{"compound": "LiRuO2", "space_group": "Pnnm", "system": "(010)-oriented surface, terminated by half a layer of O, with LiRu beneath", "method": "r2SCAN", "work function [eV]": 6.1}
{"compound": "Ti3AlC", "space_group": "Cmcm", "system": "(001)-oriented surface, TiAl-terminated, with Ti beneath", "method": "r2SCAN", "work function [eV]": 4.1}
{"compound": "Ca2PdAuAs2", "space_group": "P-6m2", "system": "(0001)-oriented surface, terminated by half a layer of AuAs, with Ca beneath", "method": "r2SCAN", "work function [eV]": 5.0}
{"compound": "Zr2Co3Ir", "space_group": "R-3m", "system": "(10-11)-oriented surface, terminated by half a layer of Zr, with Co2Ir beneath", "method": "r2SCAN", "work function [eV]": 3.3}
{"compound": "YScMg2Ag4", "space_group": "R-3m", "system": "(10-11)-oriented surface, Y-terminated, with Ag beneath", "method": "r2SCAN", "work function [eV]": 3.0}
{"compound": "SrZnSb2", "space_group": "Pnma", "system": "(100) surface, ending in half a plane of Sr over Sb", "method": "r2SCAN+rVV10", "work function [eV]": 2.5}
{"compound": "CuIn2PS2", "space_group": "I-4m2", "system": "(100)-oriented surface, CuIn2PS2-terminated, with CuIn2PS2 beneath", "method": "r2SCAN", "work function [eV]": 4.5}
{"compound": "YAu", "space_group": "Cmcm", "system": "(110)-oriented surface, Au-terminated, with Y beneath", "method": "r2SCAN", "work function [eV]": 3.8}
{"compound": "Mn6Ga2C", "space_group": "P4/mmm", "system": "(100)-oriented surface, Mn4C-terminated, with Mn2Ga2 beneath", "method": "r2SCAN", "work function [eV]": 4.5}
{"compound": "Hf2Ga", "space_group": "I4/mcm", "system": "(100)-oriented surface, terminated by half a layer of Ga, with Hf beneath", "method": "r2SCAN", "work function [eV]": 4.2}
{"compound": "Np2Co2In", "space_group": "P4/mbm", "system": "(100)-oriented surface, terminated by half a layer of In, with Co beneath", "method": "r2SCAN", "work function [eV]": 3.8}
{"compound": "YRhIn", "space_group": "P-62m", "system": "(10-10) surface, ending in Y over Rh", "method": "r2SCAN", "work function [eV]": 3.3}
{"compound": "NdRhSi2", "space_group": "Cmcm", "system": "(010)-oriented surface, Nd-terminated, with Si beneath", "method": "r2SCAN", "work function [eV]": 2.3}
{"compound": "La2Bi", "space_group": "I4/mmm", "system": "(101)-oriented surface, Bi-terminated, with La beneath", "method": "r2SCAN+rVV10", "work function [eV]": 3.4}
{"compound": "HgIn4Te3", "space_group": "Pmn21", "system": "(010)-oriented surface, In2Te2-terminated, with Te beneath", "method": "r2SCAN+rVV10", "work function [eV]": 4.5}
{"compound": "Ti6InSn", "space_group": "Amm2", "system": "(100)-oriented surface, Ti3In-terminated, with Ti3Sn beneath", "method": "r2SCAN", "work function [eV]": 4.3}
{"compound": "high-temperature V3O5", "space_group": "C2/c", "system": "(10-1)-oriented surface, O-terminated, with O and V beneath", "method": "r2SCAN", "work function [eV]": 5.3}
{"compound": "Ti3AuH3", "space_group": "Pm-3n", "system": "(100)-oriented surface, terminated by half a layer of TiH, with Ti2AuH2 beneath", "method": "r2SCAN", "work function [eV]": 3.8}
{"compound": "Ca9Bi3N2", "space_group": "P-3m1", "system": "(10-10)-oriented surface, terminated by 2 Ca, with CaBiN, 2 Ca and CaBiN beneath", "method": "r2SCAN+rVV10", "work function [eV]": 3.0}
{"compound": "Y3Ir2PdSn3", "space_group": "P-62m", "system": "(11-21)-oriented surface, terminated by 2 Ir, with 2 Y beneath", "method": "r2SCAN", "work function [eV]": 3.8}
{"compound": "Hf3Nb2Ga3", "space_group": "P63/mcm", "system": "(10-11)-oriented surface, terminated by half a layer of Hf, with Ga beneath", "method": "r2SCAN", "work function [eV]": 3.7}
{"compound": "TiGe2", "space_group": "P6222", "system": "(10-10) surface, ending in half a plane of Ti over 2 Ge", "method": "r2SCAN", "work function [eV]": 4.0}
{"compound": "NiRuGa2", "space_group": "P4/mmm", "system": "(100) surface, ending in RuGa over NiGa", "method": "r2SCAN", "work function [eV]": 4.8}
{"compound": "MnPtAl", "space_group": "P63/mmc", "system": "(0001) surface, ending in half a plane of Mn over PtAl", "method": "r2SCAN", "work function [eV]": 3.8}
{"compound": "Cs2Mo3As3", "space_group": "P-6m2", "system": "(21-30) surface, ending in As over As (out of MoAs), Mo, Mo (out of CsMoAs), Cs, As (out of CsAs2) and Mo", "method": "r2SCAN+rVV10", "work function [eV]": 3.8}
{"compound": "CoMn4O8", "space_group": "C2/m", "system": "(001)-oriented surface, Mn-terminated, with 4 O beneath", "method": "r2SCAN", "work function [eV]": 3.6}
{"compound": "Li2PdSb", "space_group": "F-43m", "system": "(100)-oriented surface, LiPd-terminated, with LiSb beneath", "method": "r2SCAN", "work function [eV]": 3.2}
{"compound": "Ca6Sn2Ge", "space_group": "P-62m", "system": "(0001) surface, ending in Ca3Sn2 over Ca3Ge", "method": "r2SCAN", "work function [eV]": 2.9}
{"compound": "VCr2C2", "space_group": "Cmcm", "system": "(001)-oriented surface, Cr-terminated, with C beneath", "method": "r2SCAN", "work function [eV]": 4.1}
{"compound": "cubic BaBiO3", "space_group": "Fm-3m", "system": "(211)-oriented surface, terminated by half a layer of BaBiO, with 2 O beneath", "method": "r2SCAN", "work function [eV]": 3.5}
{"compound": "Ca2Pd2Ag", "space_group": "Immm", "system": "(001)-oriented surface, Ca-terminated, with Pd2Ag beneath", "method": "r2SCAN", "work function [eV]": 2.2}
{"compound": "Ti3Ga2Al", "space_group": "Cmmm", "system": "(001) surface, ending in Ga2Al over 3 Ti", "method": "r2SCAN", "work function [eV]": 4.2}